Si(110), with one H on each top Si atom, etch step (*Si)(*SiH)2Si• + Br2(g) → (*Si)(*SiH)2SiBr + Br(g) (the dangling bond taking Br from Br2), 1.25 nm² cell by RPBE//r²SCAN+rVV10 (remark: r2SCAN+rVV10 missed its lab check on barriers; no saddle was found; semilocal DFT tends to lower or remove radicals' barriers) => overall barrier (largest rise from any state to a later one, desorption included) 0.27 eV
the reaction N2H4* → 2 NH2* on Mo(321) precovered with 2.4 (Cp) per nm², 1.67 nm² cell by RPBE//rev-vdW-DF2 (remark: the layer has a lower arrangement that the search missed; any barrier to entering the layer is left out) => energy of the transition state relative to the gas-phase reactant -0.09 eV
α-cristobalite SiO2(101) with 4.9 single silanols per nm², reaction O-Sb(OEt)2* + H2O → O-Sb(OH)(OEt)* + EtOH (co-reactant's ligand exchange; following O-H* + Sb(OEt)3 → O-Sb(OEt)2* + EtOH; the grafted Sb is bonded to one O of the surface), 1.63 nm² cell by ωB97M-V//r²SCAN+rVV10 with a CCSD(T) cluster correction (remark: not checked against measurements) => adsorption energy before reaction (negative if bound) -0.71 eV, reaction energy (from the separated reactants to the separated products) 0.31 eV, reaction energy (from the separated reactants to the adsorbed products, before desorption) 0.22 eV, desorption energy of the gaseous product 0.09 eV
Si(001) with an overlayer of HfO₂, Si atom (bonded to 1 O at 1.74 Å and 2 Si at 2.42 to 2.43 Å; 0.0 Å from the defect's centre; 0.1 Å into the Si from the interface) at a Si dangling bond (backed by two Si and one O) (charge -1; 0.1 Å into the Si from the interface) in a stack by PBEsol ΔSCF on HSE06 geometries (remark: atoms' shifts narrowly missed their lab check; one small model of the interface; the frozen core made Si's shifts 12% too large in test molecules) => core-level Si 2p binding-energy shift (relative to the mean line inside the Si without the defect) -0.20 eV, initial-state part of the Si 2p shift (relative to the mean line inside the Si without the defect) -0.37 eV, final-state (screening) part of the Si 2p shift (relative to the mean line inside the Si without the defect) 0.17 eV
amorphous oxide with a metal composition of In:Ga:Zn = 1:2:1, O atom (bonded to 2 In and 2 Ga; 2.37 Å from the defect) at an O vacancy with two H 2.2 and 4.7 Å away (charge +2; as one H on metal and a hydroxyl; the missing O was bonded to 2 In, 1 Ga and 1 Zn; the metals nearest to the vacant site are Zn at 2.0 Å, Ga at 2.1 Å, In at 2.5 Å, In at 2.9 Å and Ga at 3.2 Å) by r2SCAN meta-GGA (remark: not checked against measurements; a learned potential made the glass; without the cell's charged background, about 0.2 eV higher per unit of positive charge; with the core hole its sign may differ) => initial-state O 1s binding-energy shift (relative to its element's mean in the defect-free film) 0.37 eV, initial-state O 1s binding-energy shift (relative to the same atom without the defect) 0.39 eV
Al₂O₃/GaN(0001), Ga atom (bonded to 3 N at 1.93 to 1.97 Å; 1.9 Å from the defect's centre; 1.7 Å into the GaN from the interface at the N face (000-1) of GaN) at an N vacancy (charge +1; 0.9 Å into the GaN from the interface at the N face (000-1) of GaN) in a stack by HSE06 ΔSCF (remark: atoms' shifts narrowly missed their lab check; one small model of the interface; the glass has partly ordered) => core-level Ga 2p binding-energy shift (relative to the mean line inside the GaN without the defect) 0.52 eV
the reaction HI* → H* + I* on Al/Rh-terminated RhAl(110) precovered with 4.9 I per nm², 1.01 nm² cell by rev-vdW-DF2 (remark: this method missed its lab check on clean surfaces' barriers; a lower path, on which other bonds change too, may exist; it binds differently on the clean surface; the clean surface's value is doubtful) => energy of the transition state less that on the clean surface, both relative to the gas 0.70 eV
hydroxylated MgO(111) with 1.1 of its 13.1 bridging OH groups per nm² replaced by F, reaction OH(surface) + 1/2 F2(g) → F(surface) + 1/2 O2(g) + 1/2 H2(g), 0.92 nm² cell by r²SCAN+rVV10 (remark: not checked against measurements) => mean reaction energy (from zero up to this coverage) -1.26 eV
slab model of the orthorhombic Pca21 ZrO₂ (111) surface (free-standing, 6 cation layers), polar axis c, with 1 × (OH⁻ added on the positive face and H⁺ added on the negative face), doped with 1 La for Zr and 1 interstitial H per 46 Å² cell, dopants in the middle layers by LDA on r²SCAN+rVV10 geometries (remark: not checked against measurements) => solution energy (taking up hexagonal La2O3 and H2O and giving off monoclinic ZrO2) 0.001 eV per La
uncovered (111) face of iridium, Mo atom (in Cl3Mo; bonded to 3 Cl, and to 3 Ir of the surface) of the adsorbed product of the step MoCl4* → MoCl3* + Cl* (earlier: MoCl5 dissociates at its bond to Cl), coverage 0.98 per nm² by RPBE ΔSCF on r²SCAN+rVV10 geometries (remark: its lab check passed, but had no case like this; its calibration, in a metal, may not carry over; the product may have lower forms; less sure for a transition metal in a compound) => core-level Mo 3d5/2 binding energy (from the Fermi level, calibrated to one measured line) 228.57 eV
short-circuited bottom SrRuO₃(001) (SrO-terminated) / tetragonal P4mm BaTiO₃(001) / top Pt(001) capacitor, 17 cation planes thick, ending in TiO2, cubic perovskite SrRuO3 and fcc Pt strained to fit the film, abrupt single-domain model, polarized away from the top interface by r²SCAN+rVV10 (remark: the same calculation in HSE06 missed its lab check; sensitive to spin; a band edge is near the Fermi level in r2SCAN+rVV10, so carriers may spill into the film) => electron barrier (interface that the polarization points away from) 0.37 eV, electron barrier (interface that the polarization points toward) 0.17 eV, hole barrier (interface that the polarization points away from) 1.85 eV, hole barrier (interface that the polarization points toward) 2.05 eV
(La, Nb):ZrO₂, antipolar orthorhombic Pbca, La/(all cations) = 6.25%, Nb/(all cations) = 6.25%, clamped to the polar phase's (001) plane at 0% biaxial strain, in its own lowest orientation, one quasi-random Zr28La2Nb2O64 cell by r²SCAN+rVV10 => effective coordination number of La 6.9, mean bond length of La 2.379 Å, effective coordination number of Zr 6.8, mean bond length of Zr 2.151 Å, effective coordination number of Nb 6.7, mean bond length of Nb 2.055 Å
GaP (gallium monophosphide), Mg_{Ga}-V_{P}, charge 0 by r2SCAN meta-GGA (remark: the vacancy's electrons may be shared out unevenly) => Bader charge of Ga (mean over 2 atoms 2.6 Å from the defect's centre) 0.41 e, Bader charge of P (mean over 3 atoms 3.1 Å from the defect's centre) -1.03 e, Bader charge of Ga (one atom 3.1 Å from the defect's centre) 0.68 e, Bader charge of P (mean over 4 atoms 3.9 Å from the defect's centre) -0.79 e, Bader charge of P (mean over 2 atoms 4.0 Å from the defect's centre) -0.79 e, Bader charge of Ga (mean over 2 atoms 4.1 Å from the defect's centre) 0.79 e
CH/CoSi(100) adsorption system (Co/Si-terminated, precovered with 15.4 Si atoms nm⁻²), 1.17 nm² cell by rev-vdW-DF2 (remark: this method missed its lab check on clean surfaces) => formation energy (against CH4(g) and H2(g)) 0.40 eV, change in adsorption energy from the clean surface (positive if weaker) -0.86 eV
*Al(CH₃)F₂ → *Al(CH₃)F + *F over Rh(100) by r²SCAN+rVV10//rev-vdW-DF2 (remark: this method puts whole depositions too far uphill) => reaction energy (each species adsorbed separately) 0.32 eV
anatase (titanium(IV) oxide), Fe_{Ti}, net spin 5 μB at charge -1 and 4 μB at charge -2 by HSE06 hybrid DFT (remark: the host also self-traps holes; such values missed their lab check) => emission width at 0 K (hole capture at charge -2) 0.57 eV
monoclinic gallium sesquioxide, Ag_{Ga}, charge -1, spin 1/2, on the Ga site with 6 O at a mean 2.00 Å, about C1 symmetry by PBEsol on HSE06 geometries => net spin on all the Ag atoms 0.47 electrons, net spin on all the Ga atoms 0.01 electrons, net spin on all the O atoms 0.51 electrons
the reactant complex of the gas-phase abstraction WOF4 + SiCl3 → WOF3 + SiCl3F, doublet by PW6B95-D3(BJ)//ωB97X-D3(BJ) (remark: not checked against measurements; strong spin-orbit coupling is left out) => enthalpy at 298 K relative to the separated reactants -24.7 kJ/mol
the reaction TaH2Cp2* → TaHCp2* + H* on N-terminated ε-TaN(10-11) by optB88-vdW//rev-vdW-DF2 (remark: this method puts whole depositions too far uphill; an adsorbate's ring lies on the surface, and has nearly left its metal) => reaction energy (each species adsorbed separately) -0.63 eV
arsenic at the coincidence interface joining Cu(111) to bcc Ta(110), one solute atom per 0.78 nm², matched at 14:10 surface cells, rotated by 10.2°, Ta strained by 3.1% and -2.7% by DFT (PBEsol) (remark: the same calculation in r2SCAN missed its lab check; an idealized interface, with no sites tried inside the Ta; the conductor would break within itself first) => Rice-Wang change in the work of separation per solute atom (negative if embrittling) (solute on the Ta fracture surface) -1.63 eV
substrate-free Hf₀.₅Zr₀.₅O₂ film 6 cation layers thick, cut parallel to the (001) plane of the tetragonal P42/nmc crystal, indexed on a 3.6 × 3.6 × 5.2 Å cell, Hf and Zr in alternate planes, in-plane lattice relaxed, with areas as cut, bare by HSE06 on r²SCAN+rVV10 geometries (remark: not checked against measurements; the film left that phase as it relaxed, and what it became depends on the search; the k-mesh can miss a band edge) => electron affinity (mean of both faces) 3.12 eV
elementary step SiCl₂* → SiCl* + Cl* on the Si termination of Mo₃Si(110) at 14.8 nm⁻² N precoverage, 1.35 nm² cell by r²SCAN+rVV10//rev-vdW-DF2 (remark: the same calculation in rev-vdW-DF2 missed its lab check on clean surfaces' barriers; the surface itself rearranges; the layer has a lower arrangement that the search missed; may include a further rebuilding of the surface) => activation barrier from the adsorbed reactant 0.80 eV
amorphous oxide with a metal composition of In:Ga:Zn = 3:1:1, Ga atom (bonded to 4 O at 1.81 to 1.91 Å), defect-free, quenched sample 5 by r²SCAN with semicore states (remark: such values missed their lab check; a learned potential made the glass) => quadrupole coupling C_Q of ⁷¹Ga 20.9 MHz
hydroxylated wz-ZnO(0001) (5.6 μ-OH nm⁻²), surface O atom (bonded to H and 2 Zn; accepting an H bond from O; 0.1 Å above the adsorbate-free surface's top heavy atom) beside reacted iPrOH (split into C3H7O (on Zn) and H (on O)), coverage 0.92 per nm² by HSE06 ΔSCF on r²SCAN+rVV10 geometries (remark: the slab has an unscreened polarization field; the slab's own field lowers the top's lines by roughly 0.2 eV against the substrate's; other products may be lower) => core-level O 1s binding energy (from the vacuum level of the adsorbate-free surface, calibrated to one measured line) 534.62 eV, core-level O 1s binding-energy shift (relative to the substrate's own line) 1.50 eV